First-principles data

Hf2FeRh in P4/mmm / r2SCAN / energy of formation: -0.56 eV per atom
Na2HfAs2 in P-3m1 / M06-SX / calculated band gap: 0.56 eV
Ba2Sr2ZnCd in Amm2 / HSE06 / bulk modulus: 15 GPa
Sr3Zn3Bi2AsH3 in R3 / LDA+U (remark: doubtful) / mean electron mass: 0.10 electron masses
A15 Cr3Si, -2.4% biaxial strain in the (110) plane / LDA / density of states within about 0.2 eV of the Fermi level: 0.620 states/eV per atom / energy relative to the unstrained cell: 23.36 meV/atom / mean in-plane stress, positive in tension: -14.68 GPa
Bi2VSbO8 in I-4, at 20 GPa / PBEsol (remark: without LO-TO splitting) / top optical phonon: 797 cm⁻¹
Hf2Al in P-62m / SOGGA / bulk modulus: 116 GPa
L12 NbRu3, -1.6% biaxial strain in the (111) plane / r2SCAN / lowest optical phonon at the zone centre (negative if imaginary): 139.3 cm⁻¹
Be2Hg2STe3 in Pmm2, -1% biaxial strain in the (001) plane / PBEsol / energy relative to the unstrained cell: 1.104 meV/atom / mean in-plane stress, positive in tension: -0.703 GPa
SnGeSSe in R3m / PET-OMAD-S (machine-learned potential) / energy of formation: -0.35 eV per atom
PdSe2Br6 in P-1 / HSE06+D3 / lowest optical phonon at the zone centre (negative if imaginary): 31.51 cm⁻¹
ZrPt2Ni in P4/mmm / PBEsol / density of states within about 0.2 eV of the Fermi level: 0.266 states/eV per atom / mean Fermi velocity: 2.667 10⁵ m/s / shear modulus (Hill average): 107.5 GPa / Young's modulus (Hill average): 279.1 GPa / elastic constant C11: 338.3 GPa / elastic constant C12: 176.7 GPa
IrNiGe2 in Pmc21 / HSE06 / energy of formation: -0.41 eV per atom
GaAlO3 in R3m, at 0.5 GPa / PET-MAD-S 1.6+D3(BJ) (machine-learned potential) / mean lattice thermal conductivity at 300 K: 5.277 W/(m K) / lattice thermal conductivity across the c axis at 300 K: 6.138 W/(m K) / lattice thermal conductivity along the c axis at 300 K: 3.555 W/(m K) / mean lattice thermal conductivity at 300 K with a single isotope of each element: 5.289 W/(m K)
PtCoCuAl2 in Cm / EAM (force field) / highest zone-centre vibration of the computed cell: 330.4 cm⁻¹
BaCaAg2Sn2 in Imm2, -2.25% biaxial strain in the (100) plane / MACE-MPA-0 (machine-learned potential) / volume: 27.4 Å³ per atom
BaHfAs2O8 in C2/m, at 4 GPa / r2SCAN / calculated smallest direct gap: 4.848 eV
Rb2H2Se in C2/c / AM05 / mean electron mass: 0.75 electron masses
HfTiBS in P63mc / PBEsol / elastic constant C33: 320.1 GPa / elastic constant C44: 146.3 GPa / Poisson's ratio (Hill average): 0.206 / longitudinal speed of sound in a polycrystal: 6.354 km/s / transverse speed of sound in a polycrystal: 3.866 km/s / elastic Debye temperature: 525.5 K
Sr4CaS5 in I4/mmm / WC (remark: doubtful: it includes the strain energy of another functional's geometry) / energy of formation: -2.21 eV per atom
VNi in P21/m, +0.8% uniaxial strain along [010] / HSE06 / calculated band gap: 0.00 eV
ScI3 in R-3, -1.5% biaxial strain in the (0001) plane / PET-OMat-S+D3(BJ) (machine-learned potential) / volume: 36.3 Å³ per atom
SnGeO2 in P4mm / LDA / lowest optical phonon at the zone centre (negative if imaginary): 96.22 cm⁻¹
Mg2Cu3S4Te in R3m, -3% uniaxial strain along [0001] / HSE06 / density of states within about 0.2 eV of the Fermi level: 0.542 states/eV per atom / energy relative to the unstrained cell: 4.249 meV/atom / uniaxial stress, positive in tension: -2.083 GPa
AgCdScSe3 in Cm / PBEsol / energy of formation: -0.79 eV per atom
TaPtGa in P63/mmc / HSE06 (remark: without LO-TO splitting) / top optical phonon: 238 cm⁻¹
Mg3ZnSe4 in R-3m / HISS+SOC / volume: 19.9 Å³ per atom
Ti4Zr3VGe4 in I-42m / HSE12s+SOC (remark: doubtful) / energy of mixing from TiVGe and TiZrGe in the P4/nmm structure: 32.91 meV/atom
Ga4AsP2Sb in I-4 / SCAN / mean electron mass: 0.08 electron masses
TaNbCo2Si2 in P-4m2, -1.5% biaxial strain in the (001) plane / r2SCAN+rVV10 / volume: 14.3 Å³ per atom
Ba4MgTe5 in I4/mmm / r2SCAN / lowest optical phonon at the zone centre (negative if imaginary): -135.7 cm⁻¹
CuNiGe3O8 in Cm, -0.75% biaxial strain in the (100) plane / r2SCAN (remark: doubtful: two programs disagree under PBEsol) / net moment: 0.23 μB per atom